Calculated properties

crystal & case & theory & remark & ¹⁷O NMR quadrupolar coupling parameter C_Q [MHz] & EFG tensor asymmetry \\
\hline
InGaZnO$_{4}$ (amorphous, quench rate = 3 K/ps) & O atom (bonded to 2 In, 1 Ga and 1 Zn; 3.60 Å from the defect) at an O vacancy (charge 0; the missing O was bonded to 3 In and 1 Zn; nearest metals Zn at 1.7 Å, In at 1.8 Å, In at 2.6 Å, In at 3.1 Å and In at 3.3 Å) & r2SCAN & such values missed their lab check; a learned potential made the glass & 1.58 & 0.80 \\